Simulation summary

A C atom (bonded to 3 H and C) of intact adsorbed BuNH2 on clean (0001) surface of ruthenium (coverage 0.99 × 10¹⁴ cm⁻²) was studied in r2SCAN+rVV10, where its shortest bond length C-H equals 1.09 Å, its longest bond length C-H equals 1.10 Å, its bond length C-C equals 1.52 Å and its height above the adsorbate-free surface's top heavy atom equals 3.5 Å.